Simulation summary

| Formula | Space group | Functional | r2SCAN electron-phonon resistivity at room temperature in the lowest-resistivity direction [μΩ·cm] | r2SCAN electrical resistivity anisotropy ratio (max/min) | r2SCAN electron-phonon resistivity at 77 K in the Ziman approximation [μΩ·cm] | Temperature coefficient of the phonon-limited resistivity at room temperature in r2SCAN [% per K] | Electron transport lifetime τtr at room temperature (Drude model, r2SCAN) [fs] | ħω_p (r²SCAN) [eV] |
|---|---|---|---|---|---|---|---|---|
| intermetallic HfZrAu | I4mm | r2SCAN meta-GGA | 25.95 | 1.19 | 5.86 | 0.34 | 13.5 | 3.64 |
| rock-salt NbC | - | r2SCAN meta-GGA | 23.32 | 1 | 3.00 | 0.40 | 3.6 | 7.66 |